With DFT (PBEsol), we obtain for BaHfAs₂O₈ (C2/m, No. 12) (remark: doubtful) a hole mass (harmonic mean over directions) of 3.399 m_e.